DFT results

We ran r²SCAN+rVV10 on ordered RbI$_{1.5}$Br$_{1.5}$ (Pmn2$_{1}$, no. 31) and found that its mass per unit volume is 4.35 g/cm³, its E$_{hull}$ (compound itself excluded from the hull) is 3 meV per atom and its cohesive energy is 2.35 eV atom⁻¹.
We ran r2SCAN meta-GGA on OZr$_{6}$ (P$\bar{3}$1m, no. 162) and found that its magnetization M is 0.00 μ_B/atom.
We ran HSEsol on Cs2SbICl5 (Cmmm) and found that its magnetization M is 0.00 μ_B/atom.
When MnPd2Bi (Fm-3m) is calculated with r²SCAN+rVV10, the largest atom-resolved magnetic moment is 4.31 μ_B, the saturation magnetisation μ_0M_s is 0.75 T, the magnitude of the spin polarization at the Fermi level is 9 % and the energy gain of the FM state over the most stable alternative spin configuration is 34 meV per magnetic atom.